Computed values

ordered Sr0.5Ca0.5B6 (space group P4/mmm) by r²SCAN => imaginary part of the dielectric constant due to interband transitions at 0.5 eV 0.00, imaginary part of the dielectric constant due to interband transitions at 0.75 eV 0.00, imaginary part of the dielectric constant due to interband transitions at 1 eV 0.01, imaginary part of the dielectric constant due to interband transitions at 1.25 eV 0.02, imaginary part of the dielectric constant due to interband transitions at 1.5 eV 0.03, imaginary part of the dielectric constant due to interband transitions at 2 eV 0.16
Sc6Pb5 (space group Ibam) by r²SCAN => imaginary part of the dielectric constant due to interband transitions at 3 eV 14, imaginary part of the dielectric constant due to interband transitions at 5 eV 10
Mg2PtAg (space group P4/mmm) by r²SCAN => imaginary part of the dielectric constant due to interband transitions at 0.5 eV 54, imaginary part of the dielectric constant due to interband transitions at 0.75 eV 31, imaginary part of the dielectric constant due to interband transitions at 1 eV 23, imaginary part of the dielectric constant due to interband transitions at 1.25 eV 15, imaginary part of the dielectric constant due to interband transitions at 1.5 eV 14, imaginary part of the dielectric constant due to interband transitions at 2 eV 8.5
ordered Hf2In0.5Al0.5 (space group C2/m) by r²SCAN => imaginary part of the dielectric constant due to interband transitions at 3 eV 19, imaginary part of the dielectric constant due to interband transitions at 5 eV 7.7
Ca2Ir2Zn3Al (space group Cm) by r²SCAN => imaginary part of the dielectric constant due to interband transitions at 3 eV 8.5, imaginary part of the dielectric constant due to interband transitions at 5 eV 3.9
Co2ZnGe (space group Fm-3m) by r²SCAN => imaginary part of the dielectric constant due to interband transitions at 3 eV 8.7, imaginary part of the dielectric constant due to interband transitions at 5 eV 12
Ca3Ni2Cu2Sb4 (space group P-3m1) by r²SCAN => imaginary part of the dielectric constant due to interband transitions at 3 eV 12, imaginary part of the dielectric constant due to interband transitions at 5 eV 7.3
SrCu4Sn2 (space group I4/mcm) by r²SCAN => imaginary part of the dielectric constant due to interband transitions at 0.5 eV 27, imaginary part of the dielectric constant due to interband transitions at 0.75 eV 23, imaginary part of the dielectric constant due to interband transitions at 1 eV 19, imaginary part of the dielectric constant due to interband transitions at 1.25 eV 16, imaginary part of the dielectric constant due to interband transitions at 1.5 eV 13, imaginary part of the dielectric constant due to interband transitions at 2 eV 18
Y3ScIn4 (space group P4/mmm) by r²SCAN => imaginary part of the dielectric constant due to interband transitions at 3 eV 12, imaginary part of the dielectric constant due to interband transitions at 5 eV 6.8
Ta3Nb2W (space group Imma) by r²SCAN => imaginary part of the dielectric constant due to interband transitions at 0.5 eV 65, imaginary part of the dielectric constant due to interband transitions at 0.75 eV 21, imaginary part of the dielectric constant due to interband transitions at 1 eV 10, imaginary part of the dielectric constant due to interband transitions at 1.25 eV 9.1, imaginary part of the dielectric constant due to interband transitions at 1.5 eV 11, imaginary part of the dielectric constant due to interband transitions at 2 eV 13
BaPdP2 (space group Cmcm) by r²SCAN => imaginary part of the dielectric constant due to interband transitions at 0.5 eV 56, imaginary part of the dielectric constant due to interband transitions at 0.75 eV 35, imaginary part of the dielectric constant due to interband transitions at 1 eV 21, imaginary part of the dielectric constant due to interband transitions at 1.25 eV 13, imaginary part of the dielectric constant due to interband transitions at 1.5 eV 9.9, imaginary part of the dielectric constant due to interband transitions at 2 eV 7.5
Mg2AgAuGa (space group P21/m) by r²SCAN => imaginary part of the dielectric constant due to interband transitions at 3 eV 12, imaginary part of the dielectric constant due to interband transitions at 5 eV 3.0
LaNiAl3 (space group I4mm) by r²SCAN => imaginary part of the dielectric constant due to interband transitions at 0.5 eV 67, imaginary part of the dielectric constant due to interband transitions at 0.75 eV 43, imaginary part of the dielectric constant due to interband transitions at 1 eV 22, imaginary part of the dielectric constant due to interband transitions at 1.25 eV 17, imaginary part of the dielectric constant due to interband transitions at 1.5 eV 21, imaginary part of the dielectric constant due to interband transitions at 2 eV 19
La3BiO2 (space group I4/mmm) by r²SCAN => imaginary part of the dielectric constant due to interband transitions at 0.5 eV 21, imaginary part of the dielectric constant due to interband transitions at 0.75 eV 22, imaginary part of the dielectric constant due to interband transitions at 1 eV 13, imaginary part of the dielectric constant due to interband transitions at 1.25 eV 7.4, imaginary part of the dielectric constant due to interband transitions at 1.5 eV 4.5, imaginary part of the dielectric constant due to interband transitions at 2 eV 2.8
Y4Ru2Cu (space group R-3m) by r²SCAN => imaginary part of the dielectric constant due to interband transitions at 0.5 eV 53, imaginary part of the dielectric constant due to interband transitions at 0.75 eV 47, imaginary part of the dielectric constant due to interband transitions at 1 eV 39, imaginary part of the dielectric constant due to interband transitions at 1.25 eV 28, imaginary part of the dielectric constant due to interband transitions at 1.5 eV 27, imaginary part of the dielectric constant due to interband transitions at 2 eV 20
Sn3Ge2Te6 (space group R-3m) by r2SCAN+rVV10 => imaginary part of the dielectric constant due to interband transitions at 3 eV 23, imaginary part of the dielectric constant due to interband transitions at 5 eV 4.4
Y3Si4 (space group Cmcm) by r²SCAN => imaginary part of the dielectric constant due to interband transitions at 3 eV 16, imaginary part of the dielectric constant due to interband transitions at 5 eV 9.6
Hf3Ni2Si4 (space group C2/m) by r²SCAN => imaginary part of the dielectric constant due to interband transitions at 3 eV 14, imaginary part of the dielectric constant due to interband transitions at 5 eV 12
Ca2NiCu3Ge4 (space group P-4m2) by r²SCAN => imaginary part of the dielectric constant due to interband transitions at 0.5 eV 62, imaginary part of the dielectric constant due to interband transitions at 0.75 eV 38, imaginary part of the dielectric constant due to interband transitions at 1 eV 22, imaginary part of the dielectric constant due to interband transitions at 1.25 eV 30, imaginary part of the dielectric constant due to interband transitions at 1.5 eV 18, imaginary part of the dielectric constant due to interband transitions at 2 eV 8.4
Sc2BiSe (space group R-3m) by r²SCAN => imaginary part of the dielectric constant due to interband transitions at 3 eV 11, imaginary part of the dielectric constant due to interband transitions at 5 eV 8.9
Ta2GeB (space group P63/mmc) by r²SCAN => imaginary part of the dielectric constant due to interband transitions at 3 eV 18, imaginary part of the dielectric constant due to interband transitions at 5 eV 13
La2ScIr4Sb3 (space group P-4m2) by r²SCAN => imaginary part of the dielectric constant due to interband transitions at 3 eV 15, imaginary part of the dielectric constant due to interband transitions at 5 eV 11
Sc6Rh2Au (space group Immm) by r²SCAN => imaginary part of the dielectric constant due to interband transitions at 0.5 eV 56, imaginary part of the dielectric constant due to interband transitions at 0.75 eV 54, imaginary part of the dielectric constant due to interband transitions at 1 eV 38, imaginary part of the dielectric constant due to interband transitions at 1.25 eV 34, imaginary part of the dielectric constant due to interband transitions at 1.5 eV 27, imaginary part of the dielectric constant due to interband transitions at 2 eV 19
ThV2Al20 (space group Fd-3m) by r²SCAN => imaginary part of the dielectric constant due to interband transitions at 3 eV 20, imaginary part of the dielectric constant due to interband transitions at 5 eV 9.0